Crystal & Symmetry & Theory & Remark & Energy of mixing from ZrC and ZrP in the Fm-3m structure [meV/atom] \\
\hline
Zr$_{4}$CP$_{3}$ & Pm-3m & DFT (PBEsol) & doubtful: the cell and its end members may not have kept one structure & 170.2 \\